Calculated properties

When orthorhombic NaV₂O₅ (No. 63) is calculated with r2SCAN+U, the net spin moment is 0.00 μ_B/atom.
We ran r²SCAN on cubic (NH₄)₂NaFeF₆ (No. 225) and found that its net spin moment is 0.00 μ_B/atom.
We ran HSE06 on Mn2O3 (C2/c) and found that its net spin moment is 0.00 μ_B/atom.
We ran r2SCAN+rVV10 on hexagonal Ba₃ZrSe₅ (No. 193) (remark: the magnetic order is undecided) and found that its net spin moment is 0.00 μ_B/atom.
When tetragonal CaMoN₂ (No. 122) is calculated with PBE, the net spin moment is 0.00 μ_B/atom.
We ran r2SCAN+rVV10 on trigonal PdSnI₆ (No. 163) and found that its net spin moment is 0.00 μ_B/atom.
When hexagonal Li₃As (No. 194) is calculated with r²SCAN, the net spin moment is 0.00 μ_B/atom.
We ran PBE on orthorhombic AlOCl (No. 59) and found that its net spin moment is 0.00 μ_B/atom.